Calculated properties

Task: estimate the r2SCAN result for CGe3Pb2Si2 in Pmm2.
Answer: DOS near EF (about ±0.4 eV) 0.276 states/eV per atom

Task: estimate the PBEsol result for AuGeY in P63mc (remark: doubtful).
Answer: DOS near EF (about ±0.4 eV) 0.213 states/eV per atom

Task: estimate the PBE result for Mo2Ni2Cu2AlIr in Pmmm (2 + 2 superlattice).
Answer: DOS near EF (about ±0.4 eV) 1.032 states/eV per atom

Q: What does r2SCAN+rVV10 give for BiCuPdSn in P3m1?
A: The DOS near EF (about ±0.4 eV) is 0.371 states/eV per atom.

Q: What does PBE give for hcp hafnium?
A: The DOS near EF (about ±0.4 eV) is 0.909 states/eV per atom, the isotropically averaged Drude plasma energy is 4.160 eV, the bare in-plane plasma frequency ωp,ab is 4.092 eV, the c-axis Drude plasma frequency is 4.292 eV, the ⟨ρλ⟩ (orientational average) is 13.81 10⁻¹⁶ Ω m² and the basal-plane ρλ is 15.11 10⁻¹⁶ Ω m².

Task: estimate the PBEsol result for CoMnNiPt in P4mm.
Answer: DOS near EF (about ±0.4 eV) 1.185 states/eV per atom, spin polarization near EF -38.66 % and maximum local spin moment 3.345 μB

Q: What does LDA give for HfSSeTe2Zr in P3m1 ((1+1) SL)?
A: The DOS near EF (about ±0.4 eV) is 0.252 states/eV per atom.

Q: What does PBE give for PdSeTe in P3m1?
A: The DOS near EF (about ±0.4 eV) is 0.434 states/eV per atom.

Q: What does PBE give for AlC4CrTa2Ti4 in P-6m2 ((1+1) SL)?
A: The DOS near EF (about ±0.4 eV) is 0.442 states/eV per atom, the spin polarization near EF is 5.55 % and the maximum local spin moment is 2.581 μB.

Task: estimate the LDA result for Hf2S2SeTe in Cm.
Answer: DOS near EF (about ±0.4 eV) 0.185 states/eV per atom

Task: estimate the LDA result for Ge2SiTi in P-4m2 ((1+1) SL).
Answer: DOS near EF (about ±0.4 eV) 0.680 states/eV per atom

Q: What does r2SCAN give for Mo2N2RuTi in Imm2?
A: The DOS near EF (about ±0.4 eV) is 0.524 states/eV per atom.